DFT results

Crystal  Case  Theory  Remark  ⁸⁷Sr QCC (eQV_zz/h) [MHz]  Asymmetry parameter of the electric-field-gradient (EFG) tensor  net unpaired spin inside the atomic Voronoi polyhedron [electrons]  l = 0 projected spin population in the atom's PAW sphere [electrons]  d-projected spin magnetization within the atom's PAW sphere [electrons]
tetragonal TiSrO₃  Va_Sr–Va_O pair, charge +1, spin 1/2, on the O site with 4 Sr and 2 Ti at a mean 2.49 Å, about C1 symmetry, nucleus: Sr with 11 O at 2.58 to 2.82 Å, 2.58 Å from the atom with the most spin  HSE06 hybrid DFT  this charge is never the stable one; some of the distortion may be the host's own  -21.9  0.62  -0.004  -0.004  -0.003